Calculated properties

Compound, Space group, System, Theory, Remark, Result
trigonal Pt₂ZnGe₂(0001), "P3̄m1, No. 164", 10.3 Å thick, r2SCAN+SOC, -, density of states within about 0.2 eV of the Fermi level 0.218 states/eV per atom
Cu7GaAl4, P-1, "(001) surface, 12.6 Å film", PBEsol, -, density of states within about 0.2 eV of the Fermi level 0.306 states/eV per atom
hexagonal Sc₃CuZn₃Si₂(101̄0), "P6̄2m, No. 189", 16.6 Å thick, PBEsol, -, density of states within about 0.2 eV of the Fermi level 0.440 states/eV per atom
Au₂Ag₆Sb, -, "(010)-oriented slab, roughly 13 angstroms thick, using the ordered phase's crystallographic axes", mBEEF, -, density of states within about 0.2 eV of the Fermi level 0.311 states/eV per atom
Nb2Mo, I4/mmm, "(001) surface, 9.7 Å film", PBEsol, -, density of states within about 0.2 eV of the Fermi level 1.219 states/eV per atom
cubic polonium (Po), "Pm3̄m, No. 221", -, PBEsol+SOC, -, density of states within about 0.2 eV of the Fermi level 0.597 states/eV per atom; mean Fermi velocity 11.75 10⁵ m/s
tetragonal Ta₂AuAl, "P4mm, No. 99", -, WC, -, density of states within about 0.2 eV of the Fermi level 0.564 states/eV per atom; mean Fermi velocity 3.742 10⁵ m/s
monoclinic Mo₂Rh₂Pt₅(001), "C2/m, No. 12", 15.6 Å thick, r²SCAN, -, density of states within about 0.2 eV of the Fermi level 1.050 states/eV per atom
tetragonal Ni₂CuAl₃, "P4/mmm, No. 123", -, PBEsol, -, density of states within about 0.2 eV of the Fermi level 0.319 states/eV per atom; shear modulus (Hill average) 70.60 GPa; Young's modulus (Hill average) 184.5 GPa; elastic constant C11 200.2 GPa; elastic constant C12 148.2 GPa; elastic constant C13 132.6 GPa
trigonal Pt₂AuTe₃(0001), "P3̄m1, No. 164", 15.3 Å thick, r²SCAN, -, density of states within about 0.2 eV of the Fermi level 0.288 states/eV per atom
tetragonal FeRhNi₂(100), "I4/mmm, No. 139", 3.6 Å thick, HSE12s, -, density of states within about 0.2 eV of the Fermi level 0.280 states/eV per atom; spin polarisation near the Fermi level -23.54 %; largest spin moment on one atom 3.508 μB
hexagonal IrB₃, "P6₃/mmc, No. 194", -, TM, -, density of states within about 0.2 eV of the Fermi level 0.402 states/eV per atom
Ir₃Rh, -, "(111)-oriented slab, approximately 9 Å thick, with Zr on the outermost Rh sites", PBEsol, doubtful, density of states within about 0.2 eV of the Fermi level 0.901 states/eV per atom
triclinic Pd₅Au₄Ag₂(010), "P1̄, No. 2", 4.8 Å thick, HSE06, doubtful, density of states within about 0.2 eV of the Fermi level 0.382 states/eV per atom
TiIrZn2, F-43m, "(110) surface, 8.6 Å film", optB88-vdW, "doubtful: the cells may differ in a second way, such as a distortion that only some of them made, so their differences needn't come from the stated change", density of states within about 0.2 eV of the Fermi level 0.652 states/eV per atom
Y2Pd6B, R-3m, "(0001) surface, 9.3 Å film", mBEEF, -, density of states within about 0.2 eV of the Fermi level 0.423 states/eV per atom
BaPdCuSb2, P4/nmm, "(100) surface, 7.0 Å film", LDA, -, density of states within about 0.2 eV of the Fermi level 0.769 states/eV per atom
Zr5C4N, Immm, -, PBEsol, -, density of states within about 0.2 eV of the Fermi level 0.178 states/eV per atom; shear modulus (Hill average) 180.8 GPa; Young's modulus (Hill average) 434.7 GPa; Poisson's ratio (Hill average) 0.203; longitudinal speed of sound in a polycrystal 8.407 km/s; transverse speed of sound in a polycrystal 5.135 km/s
monoclinic MgGa₅(110), "C2/m, No. 12", 3.7 Å thick, PBEsol, -, density of states within about 0.2 eV of the Fermi level 0.493 states/eV per atom
tetragonal CrRh(110), "P4/mmm, No. 123", 9.2 Å thick, r2SCAN+rVV10, -, density of states within about 0.2 eV of the Fermi level 1.120 states/eV per atom; spin polarisation near the Fermi level 58.76 %; largest spin moment on one atom 3.709 μB
Ca2LaCu, P4mm, "(110) surface, 5.1 Å film", r²SCAN, -, density of states within about 0.2 eV of the Fermi level 0.883 states/eV per atom
orthorhombic Ag₃Cu₇(110), "Pmmm, No. 47", 8.1 Å thick, WC, doubtful, density of states within about 0.2 eV of the Fermi level 0.302 states/eV per atom
trigonal CaZn₂Bi₂, "P3̄m1, No. 164", -, HSE06, -, density of states within about 0.2 eV of the Fermi level 0.032 states/eV per atom
cubic NiSeS(001), "P2₁3, No. 198", 11.3 Å thick, HSE06, -, density of states within about 0.2 eV of the Fermi level 0.316 states/eV per atom